Formula & Space group & Case & Method & Remark & Result \\
\hline
beta-trisilicon tetranitride & P63/m & Ag interstitial (Ag_i), charge 0, spin 1/2, about C3h symmetry, nucleus: Si with 4 N at 1.73 to 1.74 Å, 6.05 Å from the atom with the most spin, mean of 6 alike & DD-PBE0 on HSE06 geometries & - & net spin on the atom (in its Voronoi cell) 0.001 electrons \\
monoclinic HfO2 & P21/c & Ba on Hf's site next to Nb on Hf's site, charge -2, spin 1/2, about C1 symmetry, nucleus: Hf with 7 O at 2.05 to 2.23 Å, 3.37 Å from the atom with the most spin & r²SCAN on HSE06 geometries & - & net spin on the atom (in its Voronoi cell) 0.007 electrons \\
low quartz (silicon(IV) oxide) & - & Sn-Al pair (Sn_Si–Al_Si), charge 0, spin 1/2, about C1 symmetry, nucleus: Si with 4 O at 1.60 to 1.62 Å, 4.62 Å from the atom with the most spin & r²SCAN on HSE06 geometries & HSE06, which gave the structure, may spread the hole too far & net spin on the atom (in its Voronoi cell) 0.000 electrons \\
4H-carborundum & P63mc & S substituting for C (S_C), 4H polytype, charge +1, spin 1/2, on the hexagonal site of C, about Cs symmetry, nucleus: C with 4 Si at 1.84 to 1.89 Å, 1.84 Å from the atom with the most spin & r²SCAN on HSE06 geometries & - & net spin on the atom (in its Voronoi cell) 0.027 electrons \\
cubic yttrium sesquioxide & Ia-3 & Zn substituting for Y (Zn_Y), charge +2, spin 3/2, on the Y site with 6 O at a mean 2.28 Å, about C3 symmetry, nucleus: Y with 6 O at 2.20 to 2.39 Å, 2.39 Å from the atom with the most spin, mean of 3 alike & HSE & a lower, rearranged state exists; the ground state is unsure & net spin on the atom (in its Voronoi cell) -0.006 electrons; net s spin on the atom (in its PAW sphere) -0.002 electrons; net d spin on the atom (in its PAW sphere) -0.006 electrons; net f spin on the atom (in its PAW sphere) 0.002 electrons \\
germanium & - & N-Ga pair (N_Ge–Ga_Ge), at the measured lattice, charge -1, spin 1/2, about C3v symmetry, nucleus: Ge with 4 Ge at 2.45 to 2.48 Å, 4.21 Å from the atom with the most spin, mean of 6 alike & HSE & the cell is far too small for this state; sensitive to the k-mesh & net spin on the atom (in its Voronoi cell) 0.017 electrons; net s spin on the atom (in its PAW sphere) 0.005 electrons; net p spin on the atom (in its PAW sphere) 0.004 electrons \\
zinc-blende GaP & F-43m & Ge on P's site, charge 0, spin 1/2, about C1 symmetry, nucleus: Ge with 4 Ga at 2.38 to 2.52 Å, part of the defect and with the most spin & PBEsol on HSE06 geometries & sensitive to the k-mesh & net spin on the atom (in its Voronoi cell) 0.162 electrons \\
aluminium nitride & - & Sb substituting for N (Sb_N), charge +2, spin 1, about Cs symmetry, nucleus: Al with 4 N at 1.84 to 1.95 Å and 1 Al at 2.58 Å, 4.68 Å from the atom with the most spin, mean of 2 alike & DD-PBE0 on HSE06 geometries & - & net spin on the atom (in its Voronoi cell) 0.011 electrons \\